Calculated properties

compound; symmetry; functional; result
BaTaO3; Pm-3m, cubic; PBEsol; volume 13.5 Å³ per atom
cubic GaSb(111)A/antifluorite Li2O(111) junction; -; r2SCAN+rVV10 with HSE06 band edges; "valence offset (film less substrate) 3.36 eV; conduction offset (film less substrate) -2.69 eV"